DFT results

* Ca3Ge2As4 (space group P21/c): HSE06 HSE06 conduction-band complexity factor 3.5, HSE06 electron effective mass along the lightest direction 0.32 m_e, HSE06 electron effective mass along the heaviest direction 1.64 m_e, smallest HSE06 direct gap between the first and second conduction bands near the band edge 0.00 eV, assured Nv*K* for electrons (HSE06) 3.5, assured HSE06 electron DOS effective mass 1.30 m_e
* ErSiO (space group R-3m, rhombohedral): HSE06 (remark: without spin-orbit coupling) HSE06 conduction-band complexity factor 5.4, HSE06 electron effective mass along the lightest direction 0.77 m_e, HSE06 electron effective mass along the heaviest direction 1.78 m_e, smallest HSE06 direct gap between the first and second conduction bands near the band edge 0.57 eV, assured Nv*K* for electrons (HSE06) 4.7, assured HSE06 electron DOS effective mass 1.58 m_e
* chalcopyrite cadmium silicon diarsenide (space group I-42d, tetragonal): HSE06 HSE06 conduction-band complexity factor 0.9, HSE06 electron effective mass along the lightest direction 0.09 m_e, HSE06 electron effective mass along the heaviest direction 0.10 m_e, smallest HSE06 direct gap between the first and second conduction bands near the band edge 0.14 eV, assured Nv*K* for electrons (HSE06) 0.9, assured HSE06 electron DOS effective mass 0.09 m_e
* kesterite ZnAg2GeS4 (space group I-4, tetragonal): HSE06 HSE06 conduction-band complexity factor 0.9, HSE06 electron effective mass along the lightest direction 0.21 m_e, HSE06 electron effective mass along the heaviest direction 0.21 m_e, smallest HSE06 direct gap between the first and second conduction bands near the band edge 1.48 eV, assured Nv*K* for electrons (HSE06) 0.9, assured HSE06 electron DOS effective mass 0.20 m_e